Calculated properties

crystal & space group & system & method & remark & result \\
\hline
[Au(H$_{2}$O)$_{2}$]+ + Br- = [AuBr(H$_{2}$O)] + H$_{2}$O (aqueous) & - & - & ωB97M-V/SMD//B3LYP-D4 with 12 explicit outer waters & this method missed its lab check; the method's mean absolute error on like measurements is 2.5 log units & log10 K$_{assoc}$ at T = 25 °C 10.0; ΔG°_rxn(25 °C) -56.9 kJ/mol \\
the reaction Ni(iPr-dad)2* → Ni(iPr-dad)* + iPr-dad* on Ni/Si-terminated NiSi(111) precovered with 1.3 N(CH3)2 per nm² & - & 1.54 nm² cell, iPr-dad: 1,4-diisopropyl-1,4-diazabutadiene & RPBE//rev-vdW-DF2 & the barrier may be too high, as the path starts above the reactants' lowest state; DFT didn't follow the whole path; the reactant is unbound in this method, so this means little & forward activation barrier from the adsorbed reactant 1.63 eV \\
(0001) slab in vacuum with 6 cation layers cleaved from bulk wurtzite ZnO (space group P6_3mc) & - & 2×2 cell, with 3 × (NH2⁻ added on the positive face and H⁺ added on the negative face) per 36 Å² cell & r2SCAN+rVV10 & not checked against measurements; the relaxation didn't fully converge; unsure, as the film's gap is nearly or fully closed in r2SCAN+rVV10; sensitive to the arrangement of H & electron potential energy in vacuum outside the positive polar surface minus that outside the negative one 2.47 eV \\
amorphous InGaZnO4 with 6.9 OH per nm² & - & band of the antisymmetric C-H stretch of CH3 bonded to Al (4 modes per cell) at the reacting site after the step O-H* + AlMe3 → O-AlMe2* + CH4, 1.2 nm² cell & rev-vdW-DF2 & one small patch, and a learned potential made the glass; the product may have lower forms & mean bond length ⟨r⟩ of the stretching bonds 1.105 angstrom \\
(2×2)-O_hcp/Ru(0001) at θ_O = 0.25 & - & Si atom (bonded to C and 3 Cl) of intact adsorbed SiMeCl3, coverage 0.99 per nm² & PBEsol ΔSCF on r2SCAN+rVV10 geometries & its lab check passed, but had no case like this; at best metastable, as a reacted form is lower & Si 2p3/2 BE (vs. E$_{F}$, one-point calibration to experiment) 102.56 eV \\
the aqueous oxidation of the Si-Ge bond of Si(GeH3)2(OH)-GeH3 (a cluster model of SiGe) by H2O2 with F⁻ & - & 3 further explicit waters, etchant at 1 mol/L, its parts already together, an alternative to the lowest path found, multistep oxidation & ωB97M-V/SMD//B3LYP-D4 & this method missed its lab check; rough, as a constrained structure stands in for a saddle; ωB97M-V's barriers for Ge and SiGe are far above those from measured etch rates & largest free energy barrier at 25 °C measured from the reactants or any preceding minimum 79.7 kJ/mol \\
amorphous In-Ga oxide (In:Ga = 1:2) & - & O atom (bonded to 1 In and 2 Ga; 3.56 Å from the defect) at an O vacancy (charge 0; the missing O was bonded to 1 In and 2 Ga; nearest metals Ga at 1.2 Å, In at 2.2 Å, Ga at 2.6 Å, Ga at 2.8 Å and Ga at 3.5 Å) & HSE06 on r2SCAN geometries & such values missed their lab check; a learned potential made the glass; the sign means little, as η is near 1 & ¹⁷O quadrupole coupling C_Q (eQV_zz/h) 2.25 MHz \\
amorphous In-Ga-Zn-O (In:Ga:Zn = 1:2:1) & - & O atom (bonded to 1 In and 2 Ga; 3.09 Å from the defect) at an O vacancy (charge +2; the missing O was bonded to 2 In, 1 Ga and 1 Zn; nearest metals Ga at 2.1 Å, In at 2.3 Å, Zn at 2.6 Å, In at 3.1 Å and Zn at 3.3 Å) & LAK on r2SCAN geometries & such values missed their lab check; a learned potential made the glass & ¹⁷O quadrupole coupling C_Q (eQV_zz/h) 4.18 MHz \\
solid Cr(C10H10)(CO)3 (C10H10 has SMILES CC1=Cc2ccccc2C1) & - & molecular crystal, space group P212121, 4 formula units per primitive cell & PBE0-D4//rev-vdW-DF2 & the same calculation in rev-vdW-DF2 missed its lab check on differences between like compounds; melting and decomposition are ignored; this method overstates metal-organics' vapor pressures, on average over tenfold & vapour pressure at 25 °C expressed as log₁₀(p/Pa) -1.7; vapour pressure at 75 °C expressed as log₁₀(p/Pa) 0.9; vapour pressure at 125 °C expressed as log₁₀(p/Pa) 2.9; vapour pressure at 175 °C expressed as log₁₀(p/Pa) 4.4; T$_{sub}$(P$_{vap}$ = 1 Torr) 376 K \\
Ge & Fd-3m, #227 & F interstitial at the 90° Shockley partial dislocation, Burgers vector 1/6⟨112⟩, line along ⟨110⟩, glide plane (111), core structure: glide set, with the single-period reconstruction, one defect per 16.1 Å of line & HSE06 on r2SCAN geometries & the same calculation in r2SCAN missed its lab check in Si; the clean core has a lower form, which was corrected for; an electronic state is unsure & defect–dislocation interaction energy at defect charge q = -1, with attraction counted as positive 0.63 eV \\
amorphous In-Ga-Zn-O (In:Ga:Zn = 3:1:1) & - & H atom (neighbours Zn at 1.63 Å (which has 3 O), In at 2.26 Å (5 O); nearest O at 2.58 and 2.77 Å) at interstitial H (charge -1; as H on metal; nearest metals Zn at 1.6 Å, In at 2.3 Å, In at 2.6 Å, Zn at 3.7 Å and Ga at 3.7 Å) & HSE06 on r2SCAN geometries & such values missed their lab check, which had only other elements; a learned potential made the glass; usually not the lowest form at this charge; includes a lasting rearrangement of the glass & C_Q (e²qQ/h) of ²H 0.058 MHz; electric field gradient asymmetry parameter 0.26 \\
the aqueous cleavage of the Nb-O bond of NbO(OH)2-ONbO(OH)2 (a cluster model of Nb2O5) by water & - & 3 further explicit waters, in pure water, hydrolysis & LC-ωPBE-D3(BJ)/SMD//B3LYP-D4 & this method missed its lab check; includes the metal's uptake of water; the metal may hold too few waters; forms with a further bridge, which can be much lower, were left out & Gibbs free energy of the reactant complex relative to the separated reactants at 25 °C -32.4 kJ/mol; G(TS) − ΣG(isolated reactants) for Nb–O bond cleavage at 25 °C 6.9 kJ/mol; relative Gibbs energy of the post-reaction complex (25 °C, separated reactants as zero) -4.8 kJ/mol \\
hydroxylated monoclinic HfO$_{2}$(-111) with terminal and bridging OH densities of 2.3 and 2.3 nm⁻² respectively & - & band of the symmetric Hf-O stretch of OH bonded to two Hf (one mode per cell) at the reacting site after the step O-H* + MoOCl4 → O-MoOCl3* + HCl, 1.3 nm² cell & DFT-PBEsol & not checked against measurements; other bonds also changed, which the equation doesn't show; the product may have lower forms; less sure, as it couples to atoms that were held & I$_{IR}$ per cell (E ⊥ surface) 2.3 km/mol \\
AlSb & F-43m, #216 & Sb recoil, bonded to 4 Al, 144-atom cell at 0 K, kicked along [0.17 -1 0.01], 48° from pointing at a bonded neighbour, on a line that passes 1.8 Å from the Al atom 4.8 Å ahead & r2SCAN molecular dynamics & not checked against measurements & displacement threshold energy E$_{d}$ for creating a stable defect of any kind 13.7 eV; TDE for Frenkel pair production (PKA or any other atom) 13.7 eV \\
NbAl3 & I4/mmm & Ag on Al's site, the lowest of the inequivalent sites, rich limits set by the pure elements or spontaneous vacancies, ignoring other compounds & optB86b-vdW on r2SCAN geometries & not checked against measurements & heat of solution of bulk silver at the Nb-rich limit 0.37 eV; heat of solution of bulk silver at the Al-rich limit 0.93 eV \\
alpha-quartz SiO$_{2}$ & P3$_{2}$21, #154 & point defect $\mathrm{B_{i}}$, net spin 1 μB at charge +2 and 0 μB at charge +1, in a metastable form at charge +1 & DD-r2SCAN & one charge is never the lowest (negative U); such values missed their lab check & vertical emission energy for radiative capture of an electron by the defect in charge state +2 2.48 eV; vertical photoionization energy for electron emission from charge state +1 8.36 eV; vertical emission energy for radiative hole capture at charge state +1 2.22 eV; vertical optical ionization energy, hole to the valence band, initial charge state +2 8.10 eV \\
MoN & Pnma, #62 & diffusion of interstitial O, at rest O takes a site of N and pushes that atom out, in the fastest direction, along [010] & r2SCAN + harmonic transition-state theory & not checked against measurements; the lowest interstitial has a host atom off its site, which may take a high barrier to reach; in the undisturbed crystal it would dissolve less, bind to vacancies much more strongly and perhaps move faster; the small cell strains the saddle, raising its energy; one saddle of the network is mostly a move of host atoms, with an assumed prefactor; one hop wasn't confirmed by a DFT saddle, so a barrier may be higher; a lower path may have been missed; most of the impurity would be trapped at vacancies, so a measured diffusivity would be lower; reaching this path from the most stable site may cost more & log10 of the diffusion coefficient in m²/s at 100 °C -42.2; log10 of the diffusion coefficient in m²/s at 400 °C -26.6; log10 of the diffusion coefficient in m²/s at 800 °C -19.3; diffusion activation energy Q (from the slope of the Arrhenius plot at 400 °C) 2.60 eV; log₁₀ of the diffusivity prefactor in m²/s at 400 °C -7.1 \\
gaseous Ti(GeH3)(NMe2)3 & - & name: tris(dimethylamido)(germyl)titanium & ωB97M-V without VV10//ωB97X-D3(BJ) & - & electric dipole moment 4.02 D \\
β-Ga$_{2}$O$_{3}$ & C2/m, #12 & point defect $\mathrm{Br_{O}}$, threefold (two octahedral Ga neighbors) O site, charge +1 & DFT-r2SCAN & - & shortest Br–Ga interatomic distance 2.41 angstrom; Br–Ga stretching force constant for the nearest Ga atom 5.2 eV/Å²; interatomic distance r(Br–Ga) to the 2nd through 3rd closest Ga atoms 2.45 angstrom; bond-stretching force constant between bromine and each of its 2nd to 3rd closest gallium atoms 4.5 eV/Å² \\
aqueous oxidation of the Si-H bond of Si(OSiH3)(SiH3)2-H (a cluster model of silicon's native oxide) by peracetic acid with HF & - & 3 further explicit waters, etchant at 1 mol/L, its parts already together, multistep oxidation & PBE0-D3(BJ)/SMD//B3LYP-D4 & this method missed its lab check & largest free energy barrier at 25 °C measured from the reactants or any preceding minimum 93.5 kJ/mol; log10 of the pseudo-first-order Eyring rate constant per bond in s⁻¹ at 25 °C and 1 mol/L preassociated etchant -3.6 \\
SiH$_{2}$Cl$_{2}$(ads) on Si-terminated t-WSi$_{2}$(112) (O precoverage = 12.9 nm⁻²) & - & 1.24 nm² cell & r2SCAN+rVV10//rev-vdW-DF2 & the same calculation in rev-vdW-DF2 missed its lab check on clean surfaces; the surface itself rearranges; may include a further rebuilding of the surface & adsorbate binding energy (negative = attractive) -0.54 eV; coverage-induced change in adsorption energy from the clean surface (positive if weaker) -0.15 eV \\
V_Si near the SiO$_{2}$/Si$_{0.75}$Ge$_{0.25}$(110) interface (Si$_{0.75}$Ge$_{0.25}$ pseudomorphic to Si) & - & 8.7 Å into the Si0.75Ge0.25 from interface 1, at a site bonded to 3 Ge + 1 Si & HISS & one site in one model; one charge is only metastable; the same calculation in HSE06 missed its lab check & ε(-1/-2) − E$_{VBM}$, Si$_{0.75}$Ge$_{0.25}$ 1.19 eV; ε(-2/-3) − E$_{VBM}$, Si$_{0.75}$Ge$_{0.25}$ 1.44 eV \\
(111) facet of In$_{2}$O$_{3}$ in the bixbyite structure, hydroxylated to 3.4 bridging OH per nm² & - & C atom (in C9H24HfN3; bonded to 3 H and N; C-N 1.45 Å) of the adsorbed product of the step O-H* + Hf(NEtMe)4 → O-Hf(NEtMe)3* + HNEtMe, coverage 0.56 per nm² & r2SCAN ΔSCF on r2SCAN+rVV10 geometries & not checked against measurements; the product may have lower forms & core-level C 1s binding-energy shift relative to C bonded to 3 H and N in gaseous Hf(NEtMe)4, a mean over 4 such atoms -1.28 eV; initial-state term of the C 1s BE shift, ref. C bonded to 3 H and N in gaseous Hf(NEtMe)4 (average of 4 such atoms) -0.58 eV; final-state relaxation contribution to the C 1s BE shift with respect to C bonded to 3 H and N in the gas-phase tetrakis(ethylmethylamido)hafnium molecule, averaged over 4 such atoms -0.70 eV \\
SiO$_{2}$/GaN(1-100) interface & - & O atom (bonded to 3 Si at 1.78 to 1.82 Å; 4.5 Å from the defect's centre; 5.6 Å into the amorphous SiO2 from the interface) at an O vacancy (charge +2; 4.3 Å into the amorphous SiO2 from the interface) in a stack & PBEsol ΔSCF on HSE06 geometries & atoms' shifts narrowly missed their lab check; one small model of the interface; not converged with the cell's size & ΔBE (O 1s, same atom, with defect minus without) 2.81 eV; contribution of initial-state effects to the oxygen 1s XPS shift compared with the same atom without the defect 3.21 eV \\